compound; theory; remark; energy of the proposed path's top above the separately adsorbed reactants [eV]
Langmuir–Hinshelwood reaction between MoNBr2* and H* giving MoNBr* and HBr* on Mo/N-terminated beta-Mo2N(001); optB88-vdW//rev-vdW-DF2; "the same calculation in rev-vdW-DF2 missed its lab check; no saddle, and the path may rise further"; 2.43